Calculated properties

Y2PdGa7 in No. 21, La_Y center, 1 in 6 by DFT (r2SCAN) -> lattice parameter a 5.938 Å, unit-cell parameter b 5.953 Å, unit-cell parameter c 10.64 Å, average nearest-neighbor distance at the 16-coordinate dopant site 3.319 Å, change in average atomic volume 1.286 %
TiRh5Ga4 in No. 123 by HSE12s -> density of states N(E) averaged over approximately EF ± 0.2 eV 0.217 states/eV per atom
V8Al in No. 139 by DFT (PBEsol) -> density of states N(E) averaged over approximately EF ± 0.2 eV 1.350 states/eV per atom
Ag4TeSe3S2 in Cm by DFT (r2SCAN) -> reflectance at 589 nm 44.63 %, index of refraction at 589 nm 2.880, Im(ñ) at 589 nm 2.398, index of refraction at 193 nm 1.267, Im(ñ) at 193 nm 1.607
Cs2SrZn2Se4 in No. 12 by MACE-MPA-0+D3(BJ) (machine-learned potential) -> formation energy -1.2 eV per atom
CaPb3Mo2O10 in No. 25 by rev-vdW-DF2 -> cell volume per atom 18 Å³/atom
Sr2CuSi in No. 160, (11-20) face, 6.2 Å film by DFT (PBEsol) -> density of states N(E) averaged over approximately EF ± 0.2 eV 0.581 states/eV per atom
Cd2HgTe3 in No. 156, neutral H_i center, 36-atom cell, from the pure elements by DFT (PBEsol) (remark: doubtful) -> defect formation enthalpy ΔHf 1.2 eV
Nb4GaSb2 in No. 140, (1 0 1) face, 6.7 Å film by DFT (PBEsol) -> vacuum work function 4.2 eV
TiTa2Mo3 in No. 123, neutral V_Mo center (next to 8 Ta), 24-atom cell, from the pure elements by mBEEF (remark: doubtful: it includes the strain energy of another functional's geometry) -> defect formation enthalpy ΔHf 3.4 eV
PdSn in No. 194, (11-20) face, 8.1 Å film by DFT (r2SCAN) -> vacuum work function 4.4 eV
Y2ZnAl in No. 225, (1 1 0) face, 12.6 Å film by DFT (r2SCAN) -> vacuum work function 3.7 eV
HfTiTaFe in No. 69 by MS-PBEl -> magnetization M 0.2 μB/atom
Co4ZrNbGe4 in No. 65 by SCAN -> density of states N(E) averaged over approximately EF ± 0.4 eV 0.572 states/eV per atom
RuCo6 in No. 148, (10-11) face, 4.1 Å film by DFT (r2SCAN) -> vacuum work function 4.3 eV
RuAl5 in No. 140 by TM (remark: doubtful: it includes the strain energy of another functional's geometry) -> formation energy -0.3 eV per atom
InGaZnO4 in No. 160 by r2SCAN+D4 -> computed widest DOS gap near the Fermi level EF 1.766 eV, computed HOMO-LUMO gap 1.766 eV; vs measured: InGaZnO4 (R-3m): band gap = 3.5 eV (single crystal)
HPbOI in No. 12 by hybrid DFT (HSE06) -> computed direct gap Eg,dir 3.140 eV
Cd6S5Te in No. 5, (1 0 0) face, 6.3 Å film by DFT (r2SCAN) -> average distance from each atom to its closest neighbor 2.512 Å, slab thickness d between the centres of the outermost atoms 4.487 Å, shortest interatomic contact 2.466 Å
Co11Si5 in No. 221 by SevenNet-0 (machine-learned potential) -> formation energy -0.4 eV per atom
TiCo8 in No. 139, (1 0 0) face, 11.2 Å film by DFT (r2SCAN) (remark: doubtful) -> vacuum work function 4.5 eV
Ca2Zn3 in No. 71 by DFT (r2SCAN) -> lattice parameter a 4.439 Å, unit-cell parameter b 5.331 Å, unit-cell parameter c 9.470 Å, ρ_calc 4.095 g cm⁻³, average distance from each atom to its closest neighbor 2.820 Å, shortest interatomic contact 2.591 Å
KPtF6 in R-3m, (11-20) surface, 3.8 Å film by DFT (r2SCAN) -> density of states N(E) averaged over approximately EF ± 0.2 eV 1.767 states/eV per atom
CuAgAl2STe3 in P1 by DFT (PBEsol) -> cell volume per atom 26 Å³/atom